Compound, Space group, Case, Functional, Remark, Result
NaAuF4, P4/mmm, -, SG4, -, heat of formation -1.35 eV per atom
AlNi₅Mn, P4/mmm, -, PBEsol+DMFT, not the ground state, maximum dynamically screened moment of a d shell in the paramagnetic state 3.070 μ_B; largest instantaneous d-shell moment m_inst 3.351 μ_B
ZrCuF₆, I4/m, -, optB88-vdW, doubtful: it includes the strain energy of another functional's geometry, heat of formation -3.03 eV per atom
MoVS₂Se₂, C2/m, -, r²SCAN+rVV10, -, heat of formation -0.78 eV per atom
Mo3Se2Te4, P3m1, -, r²SCAN+D3(BJ), -, volume per atom 24.4 A^3/atom
Cd2PbSiBi4, I-42m, -, PET-OMat-S (machine-learned potential), -, B0 32 GPa
Ru₅W₂, R3̄m, -1.2% biaxial strain in the (0001) plane, PET-OMat-S (machine-learned potential), -, volume per atom 14.3 A^3/atom
Ge₄SeS₃, Pm, Pm order with 33% unlike pairs, PET-OMat-S (machine-learned potential), doubtful: it includes the strain energy of another functional's geometry, energy relative to the ordered Cm structure 0.441 meV atom⁻¹
NiPd₂Cr, I4̄m2, -, DFT-PBEsol, -, mass density 10.33 g/cm^3; average nearest-neighbor distance 2.618 Å; a 3.703 Å; cell length c 7.583 Å; average distance from the Pd site to its 12 nearest neighbors 2.639 Å
AgZnSeH, R-3m, -, PET-OMAD-S (machine-learned potential), without LO-TO splitting, highest Γ-point phonon frequency 1482 cm-1
Sn₂Cu₂U, P4/nmm, -, DFT-PBEsol, -, DOS within ~0.2 eV of EF 1.897 states/eV per atom; spin polarization near the Fermi level 78.73 %; maximum local spin moment 2.379 μ_B
V₂CaSe₄, Pnma, -, DFT-r2SCAN, -, volume per atom 21.2 A^3/atom